First-principles data

crystal & symmetry & case & theory & remark & result \\
\hline
deprotonation of [Cu(C$_2$H$_4$NO$_2$)(H$_2$O)] to [Cu(C$_2$H$_4$NO$_2$)(OH)]⁻ and H⁺ in aqueous solution & - & ligand, in any protonation state: glycinate & ωB97M-V/C-PCM//B3LYP-D4 with no outer waters and a literature proton hydration energy & the same calculation in ωB97M-V/SMD missed its lab check & pKa value at 25 °C 11.6 \\
Mo(110), with half a layer of O in threefold hollows (2×1) & - & C atom (in C2H5O; bonded to 3 H and C) of reacted Si(OEt)4 (split into C6H15O3Si (on Mo and O) and C2H5O (on Mo)), coverage 0.89 per nm² & r2SCAN ΔSCF on r2SCAN+rVV10 geometries & its lab check passed, but had no case like this; other products may be lower & binding energy of the C 1s photoemission line (zero at the Fermi level, calibrated using one measured line) 284.93 eV \\
α-quartz SiO2 & P3221 & C on O's site next to Sn on Si's site, charge -1, spin 1/2, about C1 symmetry, nucleus: O with 1 Si at 1.58 Å and 1 Sn at 1.96 Å, 3.31 Å from the atom with the most spin & PBEsol on HSE06 geometries & - & a$_{iso}$(¹⁷O) -9.61 MHz; axial component of the ¹⁷O hyperfine tensor, (A∥ − A$_{iso}$)/2 -2.40 MHz; eQV_zz/h at the ¹⁷O nucleus -4.66 MHz; net unpaired spin inside the atomic Voronoi polyhedron 0.015 electrons \\
reconstructed fluorinated monoclinic ZrO$_2$($\bar{1}$11) surface bearing F, after replacement of 4.5 O atoms per nm² with 2 F each & - & 1.33 nm² cell & r2SCAN+rVV10 & a rebuilt layer, which a real surface needn't reach & number of cleaved back bonds in the supercell 10 \\
Σ57 (558)[1-10] symmetric tilt grain boundary in bcc Ta & - & - & LAK + Landauer transport & the same calculation in r2SCAN missed its lab check; may depend on the cell's size & AR 0.639 fΩ m²; ⟨R⟩, average electron reflection probability 51.1 %; Landauer G/A 0.7997 ×10¹⁵ S/m² \\
IrCl(CO)$_3$* + O* → IrCl(CO)$_2$* + CO$_2$* step on the (111) surface of Ir & - & - & harmonic transition-state theory on RPBE//rev-vdW-DF2 & the saddle is only one stage's, and another may be higher; DFT didn't follow the whole path & log10 of the forward rate constant in s⁻¹ at 200 °C, per site at unit coverages -0.7; log10 of the forward rate constant in s⁻¹ at 300 °C, per site at unit coverages 1.7; log10 of the forward rate constant in s⁻¹ at 400 °C, per site at unit coverages 3.3; common logarithm of the rate constant of the back reaction in s⁻¹ per site, at 300 °C and unit coverages -4.0 \\
gaseous InCl(OEt) & - & name: chloro(ethoxo)indium & ωB97M-V//ωB97X-D3(BJ) & not checked against measurements; the ion is at best metastable & adiabatic ionization potential 7.53 eV \\
bare MgO(100) & - & reaction Mg* + CF3COOH(g) → Mg(CF3COO)* + H* (on O) at a top Mg atom (originally bonded to 5 O), 1.41 nm² cell & ωB97M-V//r2SCAN+rVV10 & not checked against measurements & ΔE$_{rxn}$ for the ligand-uptake step -2.00 eV \\
Ru (0001), bare & - & reaction BuPO3H2 → O2P(OH)Bu* + H* (by O-H scission; BuPO3H2 = butylphosphonic acid), 1.01 nm² cell & RPBE//r2SCAN+rVV10 & not checked against measurements & reaction energy to the adsorbed products, relative to the separated reactants -0.70 eV \\
amorphous In-Ga-Zn oxide (In:Ga:Zn = 2:1:3) & - & Zn atom (bonded to 4 O; 3.38 Å from the defect) at an O vacancy holding one H (charge +1; as H on metal; the missing O was bonded to 2 In, 1 Ga and 1 Zn; nearest metals In at 2.1 Å, In at 2.3 Å, Ga at 2.3 Å, Zn at 3.0 Å and Zn at 3.4 Å) & r²SCAN & not checked against measurements; a learned potential made the glass; without the cell's charged background, about 0.2 eV higher per unit of positive charge; with the core hole its sign may differ & initial-state contribution to the Zn 1s binding energy shift from the average over Zn atoms in the defect-free film 0.10 eV; ΔE$_B$(Zn 1s, initial state) with respect to the same site in the defect-free cell -0.01 eV \\
one Hf atom on a free-standing octahedral (1T) PtSe$_2$ monolayer missing one Se atom from the upper face and a nearest Se atom from the lower face & - & where it lands & r2SCAN+rVV10 & this method missed its lab check & out-of-plane distance from the centre plane of the sheet 0.64 angstrom \\
isolated Sb⁰–Pt⁰ atom pair & - & lowest electronic state found, relative to the separate atoms & scalar-relativistic LDA & not checked against measurements & interatomic potential at 0.9 Å 499.5 eV; interatomic potential at 1 Å 315.2 eV; interatomic potential at 1.1 Å 201.3 eV \\